Computed values

According to HSE06-D3//r²SCAN+rVV10, HfCp2Me2 adsorbed on amorphous Si3N4 with 4.3 NH2 and 4.3 NH per nm² (coverage 0.86 per nm², intact) (remark: not checked against measurements; one small patch, and a learned potential made the glass; the surface is metastable, as it has a lower form) has an adsorption energy (negative if bound) of -0.98 eV. According to vdW-DF2, N,N'-diisopropyl-N'',N''-dimethylguanidine adsorbed on bare Cu(111) (coverage 0.67 per nm², intact) (remark: the same calculation in r2SCAN+rVV10 missed its lab check) has an adsorption energy (negative if bound) of -0.68 eV. At the r²SCAN+rVV10//rev-vdW-DF2 level, Rh(C2H4)2(acac) adsorbed on Rh(111) precovered with 15.9 Si per nm² (1.57 nm² cell, acac: acetylacetonate) (remark: the same calculation in rev-vdW-DF2 missed its lab check on clean surfaces; the slab's lower magnetic state isn't used) shows an adsorption energy (negative if bound) of -1.06 eV. At the optB88-vdW//rev-vdW-DF2 level, C2H4(ads) on Ru(10-11) (remark: the same calculation in rev-vdW-DF2 missed its lab check) shows an adsorption energy (negative if bound) of -1.51 eV and a formation energy (against CH4(g) and H2(g)) of 0.81 eV. At the r²SCAN+rVV10 level, benzotriazole adsorbed on bare C54-TiSi2(001) (coverage 0.64 per nm², intact) (remark: not checked against measurements; the thin slab distorts; the surface is metastable, as it has a lower form) shows an adsorption energy (negative if bound) of -2.34 eV. According to ωB97M-V//r²SCAN+rVV10, HCOOH/α-MoO3(010) (clean surface) (coverage 0.77 per nm², intact) has an adsorption energy (negative if bound) of -0.46 eV. According to ωB97M-V//r²SCAN+rVV10, hydroxylated α-Al2O3(0001) (15.3 bridging OH per nm²) with adsorbed N2 (coverage 0.73 per nm², intact) (remark: not checked against measurements) has an adsorption energy (negative if bound) of -0.15 eV. At the HSE06-D3//r²SCAN+rVV10 level, SiH2I2-adsorbed α-quartz SiO2 (0001) surface, 9.7 geminal silanol groups/nm² (coverage 0.70 per nm², intact) (remark: the same calculation in r2SCAN+rVV10 missed its lab check) shows an adsorption energy (negative if bound) of -0.55 eV. At the ωB97M-V//r²SCAN+rVV10 level, adsorption system of AsH3 on hydroxylated ZrO2(-111) (monoclinic phase), 4.5 bridging OH nm^-2 (coverage 0.75 per nm², intact) (remark: not checked against measurements) shows an adsorption energy (negative if bound) of -0.57 eV. At the rev-vdW-DF2//r²SCAN+rVV10 level, Hf(OiPr)4 adsorbed on 4H-SiC(0001), with one OH on each top Si atom (coverage 0.56 per nm², intact) (remark: not checked against measurements; an idealized termination; counts from the monomer, though the vapour can be largely dimers) shows an adsorption energy (negative if bound) of -0.96 eV. At the RPBE-D3//r²SCAN+rVV10 level, AlCl3 adsorbed on hydroxylated monoclinic HfO2(-111), with 2.3 terminal OH, 2.3 bridging OH and 2.3 H2O per nm² (coverage 0.76 per nm², intact) (remark: not checked against measurements; counts from the monomer, though the vapour can be largely dimers; a bond of the surface opens) shows an adsorption energy (negative if bound) of -2.26 eV. According to r²SCAN+rVV10//rev-vdW-DF2, N2H4 on F-precovered Mo(110) (7.1 F/nm²) (1.12 nm² cell) (remark: the same calculation in rev-vdW-DF2 missed its lab check on clean surfaces; the layer rearranges into a higher form than its reference, and a lower one may exist) has an adsorption energy (negative if bound) of -2.07 eV and a change in adsorption energy from the clean surface (positive if weaker) of -0.19 eV. According to rev-vdW-DF2//r²SCAN+rVV10, SiH3(NiPr2) on hydroxylated bixbyite Y2O3(111) with 3.1 bridging OH per nm² (coverage 0.52 per nm², intact) (remark: not checked against measurements) has an adsorption energy (negative if bound) of -1.12 eV. At the HSE06-D3//r²SCAN+rVV10 level, atomic F adsorbed on Si0.5Ge0.5(100), with OH on each dimer's Si and H on its Ge, on alternate sides of the row (coverage 0.82 per nm²) (remark: not checked against measurements; one random arrangement of the alloy; a bond of the surface opens) shows an adsorption energy (negative if bound) of -4.04 eV and an adsorption energy (against half a free F2 molecule) of -3.27 eV. At the ωB97M-V//r²SCAN+rVV10 level, PCl3 adsorbed on Si(100)-(2×1), with one H on each dimer atom (coverage 0.85 per nm², intact) (remark: not checked against measurements; at best metastable, as a reacted form is lower in r2SCAN+rVV10) shows an adsorption energy (negative if bound) of -0.39 eV. At the r²SCAN+rVV10 level, SiMe3(NHSiMe3) adsorbed on bare β-Mo2N(001) (coverage 0.69 per nm², intact) (remark: this method missed its lab check; the surface is metastable, as it has a lower form; at best metastable, as a reacted form is lower in r2SCAN+rVV10) shows an adsorption energy (negative if bound) of -1.33 eV.